Relaxed structures from a DFT study of a free-standing (111) film of 6 cation layers cut from cubic (fluorite, Fm-3m) CeO2; 1×2 cell, bare

They can include metastable forms, forms that only their symmetry keeps from distorting, and reference structures, such as a clean host or a free molecule. Many lattices were held, and may come from another functional. Learned potentials proposed many of the starting structures, and made any amorphous part.

A film (48 Ce and 96 O atoms), relaxed in r2SCAN+rVV10:
144
Lattice="7.6747 0 0 7.6747 13.293 0 0 0 31.1" pbc="T T F"
O 1.924 3.32 6.978
O 5.762 3.32 6.978
O 3.843 6.644 6.978
O 7.68 6.644 6.978
O 5.761 9.967 6.978
O 9.599 9.967 6.978
O 7.68 13.29 6.978
O 11.517 13.29 6.978
Ce 1.924 1.105 7.738
Ce 5.761 1.105 7.738
Ce 3.842 4.429 7.738
Ce 7.68 4.429 7.738
Ce 5.761 7.752 7.738
Ce 9.599 7.752 7.738
Ce 7.68 11.075 7.738
Ce 11.517 11.075 7.738
O 3.843 2.213 8.528
O 7.68 2.213 8.528
O 5.761 5.536 8.528
O 9.599 5.536 8.528
O 7.68 8.859 8.528
O 11.517 8.859 8.528
O 9.599 12.182 8.528
O 13.436 12.182 8.528
O 1.924 1.105 10.052
O 5.762 1.105 10.052
O 3.843 4.428 10.052
O 7.68 4.428 10.052
O 5.761 7.751 10.052
O 9.599 7.751 10.052
O 7.68 11.074 10.052
O 11.518 11.074 10.052
Ce 3.843 2.212 10.849
Ce 7.68 2.212 10.849
Ce 5.761 5.535 10.849
Ce 9.599 5.536 10.849
Ce 7.68 8.859 10.849
Ce 11.518 8.859 10.849
Ce 9.599 12.182 10.849
Ce 13.436 12.182 10.849
O 1.925 3.32 11.631
O 5.762 3.32 11.631
O 3.843 6.643 11.631
O 7.681 6.643 11.631
O 5.762 9.966 11.631
O 9.599 9.966 11.631
O 7.681 13.289 11.631
O 11.518 13.289 11.631
O 3.844 2.211 13.201
O 7.681 2.211 13.201
O 5.762 5.535 13.201
O 9.6 5.535 13.201
O 7.681 8.858 13.201
O 11.518 8.858 13.201
O 9.6 12.181 13.201
O 13.437 12.181 13.201
Ce 1.925 3.319 13.983
Ce 5.763 3.319 13.984
Ce 3.844 6.642 13.984
Ce 7.681 6.642 13.984
Ce 5.762 9.966 13.983
Ce 9.6 9.966 13.983
Ce 7.681 13.289 13.983
Ce 11.519 13.289 13.983
O 1.925 1.103 14.767
O 5.763 1.103 14.767
O 3.844 4.427 14.767
O 7.681 4.427 14.767
O 5.763 7.75 14.767
O 9.6 7.75 14.767
O 7.681 11.073 14.767
O 11.519 11.073 14.767
O 1.926 3.318 16.333
O 5.763 3.318 16.333
O 3.845 6.642 16.333
O 7.682 6.642 16.333
O 5.763 9.965 16.333
O 9.601 9.965 16.333
O 7.682 13.288 16.333
O 11.519 13.288 16.333
Ce 1.926 1.103 17.116
Ce 5.763 1.103 17.116
Ce 3.845 4.426 17.116
Ce 7.682 4.426 17.116
Ce 5.763 7.749 17.116
Ce 9.601 7.749 17.116
Ce 7.682 11.073 17.116
Ce 11.52 11.073 17.116
O 3.845 2.21 17.899
O 7.682 2.21 17.899
O 5.764 5.534 17.899
O 9.601 5.534 17.899
O 7.682 8.857 17.899
O 11.52 8.857 17.899
O 9.601 12.18 17.899
O 13.438 12.18 17.899
O 1.927 1.102 19.468
O 5.764 1.102 19.468
O 3.846 4.425 19.468
O 7.683 4.425 19.468
O 5.764 7.749 19.468
O 9.602 7.749 19.468
O 7.683 11.072 19.468
O 11.52 11.072 19.468
Ce 3.846 2.21 20.251
Ce 7.683 2.21 20.251
Ce 5.765 5.533 20.251
Ce 9.602 5.533 20.251
Ce 7.683 8.856 20.251
Ce 11.521 8.856 20.251
Ce 9.602 12.18 20.251
Ce 13.439 12.18 20.251
O 1.927 3.317 21.048
O 5.765 3.317 21.048
O 3.846 6.641 21.048
O 7.683 6.641 21.048
O 5.765 9.964 21.048
O 9.602 9.964 21.048
O 7.683 13.287 21.048
O 11.521 13.287 21.048
O 3.847 2.209 22.572
O 7.684 2.209 22.571
O 5.765 5.533 22.571
O 9.603 5.533 22.571
O 7.684 8.856 22.571
O 11.521 8.856 22.571
O 9.602 12.179 22.571
O 13.44 12.179 22.571
Ce 1.929 3.317 23.362
Ce 5.766 3.316 23.362
Ce 3.847 6.64 23.362
Ce 7.685 6.64 23.362
Ce 5.766 9.963 23.362
Ce 9.603 9.963 23.362
Ce 7.685 13.286 23.362
Ce 11.522 13.286 23.362
O 1.928 1.102 24.122
O 5.765 1.102 24.122
O 3.846 4.425 24.122
O 7.684 4.425 24.122
O 5.765 7.748 24.122
O 9.603 7.748 24.122
O 7.684 11.071 24.122
O 11.521 11.072 24.122
